HfZrO4 [Cmmm], interstitial Li by r2SCAN -> lithium Bader net charge at a total defect charge of +1 0.87 e